{"formula": "MoW3O12", "sg": "Pm", "case": "-0.8% biaxial strain in the (001) plane", "xc": "DFT (r2SCAN)", "volume per atom [Å3/atom]": 13.9}